compound  system  theory  remark  transition level above valence band of orthorhombic HfO2 (+2/+1) [eV]  transition level above valence band of orthorhombic HfO2 (+1/0) [eV]
O vacancy near the o-HfO2(100)/a-SiO2 interface  0.3 Å into the orthorhombic HfO2 from interface 1  DFT-r2SCAN  one site in one model; a metastable level in HSE06; includes a wider rearrangement of the stack; the same calculation in HSE06 missed its lab check  3.85  2.17